First-principles data

crystal	system	theory	remark	C_Q (e²qQ/h) of ¹¹⁵In [MHz]	EFG tensor asymmetry
reduced-density amorphous InGaZnO<sub>4</sub> (ρ = 5.53 g cm⁻³)	In atom (bonded to 5 O; to 6 O without the defect; 2.74 Å from the defect) at an O vacancy holding one H (charge -1; as H on metal; the missing O was bonded to 4 In; nearest metals In at 1.9 Å, In at 2.0 Å, In at 2.5 Å, In at 2.7 Å and Ga at 3.6 Å)	DFT-r2SCAN	such values missed their lab check, which had only other elements; a learned potential made the glass; metals trap two of the electrons, and in HSE06 such forms are almost never as stable as charge +1; includes a lasting rearrangement of the glass	223	0.58